Relaxed structures from a DFT study of these cases:
- interstitial B in Ni (Fm-3m); ferromagnetic
- a neutral Ni vacancy in Ni (Fm-3m); ferromagnetic
- B trapped at a vacancy in Ni (Fm-3m); ferromagnetic
- B migration by the interstitial mechanism in Ni (Fm-3m); ferromagnetic

They can include metastable forms, forms that only their symmetry keeps from distorting, and reference structures, such as a clean host or a free molecule. Many lattices were held, and may come from another functional. Learned potentials proposed many of the starting structures, and made any amorphous part.

A supercell (1 B and 108 Ni atoms, net moment 67.5 μB), relaxed in RPBE:
109
Lattice="0 -10.6597 0 -10.6597 0 0 0 0 -10.6597" pbc="T T T"
B -8.882 -8.882 -8.885
Ni -6.972 -8.882 -8.884
Ni -3.553 -8.883 -8.883
Ni -0.134 -8.883 -8.881
Ni -5.31 -7.085 -8.883
Ni -1.796 -7.085 -8.883
Ni -8.883 -6.971 -8.883
Ni -7.084 -5.31 -8.883
Ni -3.553 -5.321 -8.883
Ni -0.022 -5.31 -8.883
Ni -8.882 -3.553 -8.883
Ni -5.32 -3.554 -8.883
Ni -1.785 -3.554 -8.883
Ni -7.084 -1.796 -8.883
Ni -3.552 -1.786 -8.883
Ni -0.021 -1.796 -8.883
Ni -8.883 -0.133 -8.882
Ni -5.31 -0.022 -8.883
Ni -1.796 -0.022 -8.883
Ni -5.309 -8.884 -7.084
Ni -1.796 -8.883 -7.084
Ni -7.089 -7.091 -7.09
Ni -3.552 -7.101 -7.101
Ni -0.016 -7.09 -7.089
Ni -8.883 -5.31 -7.085
Ni -5.323 -5.324 -7.101
Ni -1.783 -5.324 -7.101
Ni -7.1 -3.553 -7.101
Ni -3.552 -3.554 -7.103
Ni -0.005 -3.553 -7.101
Ni -8.882 -1.796 -7.084
Ni -5.323 -1.784 -7.101
Ni -1.783 -1.784 -7.101
Ni -7.09 -0.016 -7.09
Ni -3.553 -0.006 -7.101
Ni -0.017 -0.017 -7.089
Ni -8.884 -8.884 -6.971
Ni -7.085 -8.884 -5.31
Ni -3.553 -8.884 -5.32
Ni -0.022 -8.883 -5.31
Ni -8.882 -7.085 -5.31
Ni -5.323 -7.102 -5.324
Ni -1.783 -7.101 -5.323
Ni -7.1 -5.324 -5.323
Ni -3.553 -5.327 -5.326
Ni -0.005 -5.324 -5.324
Ni -8.883 -3.554 -5.321
Ni -5.326 -3.554 -5.326
Ni -1.78 -3.554 -5.326
Ni -7.1 -1.784 -5.323
Ni -3.552 -1.781 -5.326
Ni -0.005 -1.784 -5.323
Ni -8.883 -0.022 -5.31
Ni -5.323 -0.007 -5.323
Ni -1.783 -0.007 -5.323
Ni -8.882 -8.883 -3.553
Ni -5.32 -8.884 -3.553
Ni -1.785 -8.884 -3.553
Ni -7.1 -7.102 -3.553
Ni -3.553 -7.104 -3.553
Ni -0.005 -7.102 -3.553
Ni -8.883 -5.321 -3.553
Ni -5.326 -5.327 -3.553
Ni -1.78 -5.327 -3.553
Ni -7.103 -3.553 -3.553
Ni -3.552 -3.554 -3.553
Ni -0.003 -3.554 -3.553
Ni -8.883 -1.786 -3.553
Ni -5.326 -1.781 -3.553
Ni -1.78 -1.781 -3.553
Ni -7.101 -0.006 -3.553
Ni -3.553 -0.005 -3.553
Ni -0.005 -0.006 -3.553
Ni -7.084 -8.883 -1.796
Ni -3.553 -8.884 -1.786
Ni -0.021 -8.883 -1.796
Ni -8.883 -7.085 -1.796
Ni -5.323 -7.101 -1.783
Ni -1.783 -7.101 -1.783
Ni -7.1 -5.324 -1.783
Ni -3.552 -5.327 -1.78
Ni -0.005 -5.324 -1.783
Ni -8.882 -3.553 -1.786
Ni -5.326 -3.554 -1.78
Ni -1.78 -3.554 -1.78
Ni -7.1 -1.783 -1.783
Ni -3.553 -1.781 -1.78
Ni -0.005 -1.784 -1.783
Ni -8.882 -0.022 -1.796
Ni -5.323 -0.006 -1.783
Ni -1.783 -0.006 -1.783
Ni -8.882 -8.884 -0.135
Ni -5.31 -8.883 -0.022
Ni -1.796 -8.883 -0.021
Ni -7.09 -7.09 -0.017
Ni -3.553 -7.102 -0.006
Ni -0.017 -7.09 -0.016
Ni -8.882 -5.31 -0.022
Ni -5.323 -5.324 -0.006
Ni -1.783 -5.324 -0.006
Ni -7.1 -3.553 -0.006
Ni -3.552 -3.554 -0.004
Ni -0.005 -3.553 -0.006
Ni -8.882 -1.796 -0.022
Ni -5.323 -1.783 -0.006
Ni -1.782 -1.783 -0.006
Ni -7.089 -0.017 -0.017
Ni -3.552 -0.006 -0.005
Ni -0.016 -0.017 -0.017

A supercell (1 B and 107 Ni atoms, net moment 67.5 μB), relaxed in RPBE:
108
Lattice="0 -10.6597 0 -10.6597 0 0 0 0 -10.6597" pbc="T T T"
Ni -8.967 -8.966 -10.655
Ni -1.694 -8.963 -10.653
Ni 0 -7.106 -10.655
Ni -0.001 -3.555 -10.655
Ni -8.963 -1.698 -10.654
Ni -1.701 -1.703 -10.651
Ni -7.106 -0.001 -10.655
Ni -3.554 -0.002 -10.654
Ni -7.121 -8.889 -8.894
Ni -3.539 -8.889 -8.893
Ni -0.001 -8.91 -8.879
Ni -8.888 -7.121 -8.894
Ni -5.33 -7.112 -8.891
Ni -1.772 -7.121 -8.893
Ni -7.11 -5.331 -8.891
Ni -3.55 -5.332 -8.891
Ni 0 -5.331 -8.886
Ni -5.33 -3.551 -8.891
Ni -8.887 -3.541 -8.894
Ni -1.773 -3.542 -8.892
Ni -7.12 -1.774 -8.893
Ni -3.541 -1.774 -8.893
Ni -0.001 -1.752 -8.88
Ni -8.91 -0.002 -8.88
Ni -5.33 -0.001 -8.886
Ni -1.751 -0.002 -8.88
Ni -8.882 -8.883 -7.106
Ni -5.33 -8.882 -7.115
Ni -1.778 -8.883 -7.105
Ni -7.108 -7.109 -7.114
Ni -3.553 -7.109 -7.114
Ni 0 -7.109 -7.112
Ni -8.881 -5.331 -7.115
Ni -5.33 -5.331 -7.114
Ni -1.779 -5.331 -7.115
Ni -7.107 -3.554 -7.114
Ni -3.553 -3.554 -7.114
Ni 0 -3.553 -7.112
Ni -8.883 -1.779 -7.106
Ni -5.33 -1.78 -7.115
Ni -1.778 -1.779 -7.106
Ni -7.108 -0.001 -7.112
Ni -3.552 -0.001 -7.112
Ni 0 -0.001 -7.092
Ni -7.103 -8.881 -5.331
Ni -3.557 -8.881 -5.331
Ni 0 -8.877 -5.331
Ni -8.88 -7.104 -5.331
Ni -5.33 -7.106 -5.331
Ni -1.78 -7.104 -5.331
Ni -7.105 -5.331 -5.331
Ni -3.555 -5.331 -5.33
Ni 0 -5.331 -5.339
Ni -8.88 -3.558 -5.331
Ni -5.33 -3.556 -5.33
Ni -1.78 -3.558 -5.331
Ni -7.103 -1.781 -5.331
Ni -3.557 -1.781 -5.331
Ni 0 -1.785 -5.331
Ni -8.876 -0.001 -5.331
Ni -5.329 -0.001 -5.339
Ni -1.784 -0.001 -5.331
Ni -8.881 -8.882 -3.558
Ni -1.778 -8.882 -3.557
Ni 0 -7.104 -3.558
Ni 0 -3.556 -3.556
Ni -8.881 -1.78 -3.558
Ni -1.778 -1.779 -3.556
Ni -7.103 -0.001 -3.558
Ni -3.554 -0.001 -3.556
Ni 0.001 -0.001 -3.587
Ni -5.33 -8.885 -3.548
Ni -7.108 -7.109 -3.548
Ni -3.552 -7.109 -3.548
Ni -8.884 -5.33 -3.548
Ni -5.33 -5.331 -3.547
Ni -1.776 -5.331 -3.548
Ni -7.108 -3.553 -3.548
Ni -3.552 -3.553 -3.548
Ni -5.33 -1.777 -3.547
Ni -7.121 -8.893 -1.77
Ni -3.539 -8.893 -1.771
Ni 0.001 -8.913 -1.767
Ni -8.892 -7.121 -1.771
Ni -5.33 -7.113 -1.772
Ni -1.768 -7.121 -1.771
Ni -7.112 -5.331 -1.772
Ni -3.548 -5.331 -1.772
Ni 0 -5.331 -1.776
Ni -8.892 -3.54 -1.77
Ni -5.33 -3.549 -1.772
Ni -1.768 -3.54 -1.771
Ni -7.12 -1.769 -1.771
Ni -3.539 -1.769 -1.77
Ni 0.001 -1.743 -1.763
Ni -8.913 -0.002 -1.766
Ni -5.33 -0.001 -1.776
Ni -1.741 0 -1.762
B -10.651 -10.653 -0.535
Ni -5.33 -8.885 -0.001
Ni -7.122 -7.123 -0.003
Ni -3.538 -7.123 -0.003
Ni -8.884 -5.331 -0.001
Ni -5.33 -5.331 -0.004
Ni -1.776 -5.331 -0.001
Ni -7.122 -3.539 -0.003
Ni -3.539 -3.54 -0.003
Ni -5.33 -1.777 -0.001
